r²SCAN run on Sc3S4 in C2/m finished: cell volume per atom = 20.2 Å³/atom